Computed values

- Re-doped HfS2 (P3̅m1), 4.17% Re_Hf, 6.2×10²⁰ cm⁻³, ordered uncharged dopants in a bulk layered crystal, r2SCAN+rVV10-optimized lattice of the undoped material, spin-orbit effects ignored: LAK on r²SCAN+rVV10 geometries (remark: not checked against measurements) mean energy of the 2nd-lowest spin-minority Re d-like level in the CB above the VB edge 2.22 eV, second-lowest minority-spin Re d conduction-band level, bottom above the VBM 2.17 eV, E_top of the second-lowest minority-spin Re-d resonance in the conduction band, relative to the valence-band maximum 2.40 eV, electron occupancy of the next-to-lowest minority-spin Re d level lying in the conduction band 0.0 %, Re share of the second-lowest minority-spin Re d level in the conduction band 28 %
- InGaZnO4 (R3m) with Re on 11.1% of the Zn sites (1.4×10²¹ cm⁻³), crystal with Ga and Zn in separate layers, periodic array of neutral dopants, at the undoped r2SCAN lattice, site symmetry 1, no spin-orbit coupling: HSE06 on r²SCAN geometries (remark: not checked against measurements; another form is close in energy, and other methods may prefer it) mean energy of the 2nd-lowest spin-minority Re d-like level in the CB above the VB edge 6.15 eV, second-lowest minority-spin Re d conduction-band level, bottom above the VBM 6.07 eV, E_top of the second-lowest minority-spin Re-d resonance in the conduction band, relative to the valence-band maximum 6.24 eV, electron occupancy of the next-to-lowest minority-spin Re d level lying in the conduction band 0.0 %, Re share of the second-lowest minority-spin Re d level in the conduction band 54 %